r2SCAN+rVV10 run on β-ZrF4 (100) surface, reaction Zr* + 4 F* + TMEDA(g) → Zr vacancy + ZrF4(TMEDA)(g) (TMEDA = tetramethylethylenediamine) at a top Zr atom (originally bonded to 6 F), periodic surface cell, 1.54 nm² in area (remark: not checked against measurements) finished: energy of the overall reaction per atom removed = 1.41 eV
r2SCAN meta-GGA run on single N atom inserted into amorphous TaN, single cell, highest saddle point on the lowest-barrier percolation path, Ta neighbors at 1.96, 2.29 and 2.36 Å, no ZPE correction (remark: not checked against measurements; the glass itself settled at a site, which makes this unsure; a most stable site has a host atom moved to another place, and a lower one may have been missed; exchange with the host's own atoms wasn't searched, and may be easier; for H in metallic glasses such barriers are mostly above the measured ones; a learned potential made the glass) finished: E_a,diff = 2.62 eV